Calculated properties

When the Si self-interstitial in 4H-SiC [P63mc] (4H polytype, q = -1, S = 1/2, ~C1) is calculated with PBEsol on HSE06 geometries (remark: this charge is never the stable one), the spin population summed over all C atoms is 0.35 electrons and the spin population summed over all Si atoms is 0.65 electrons.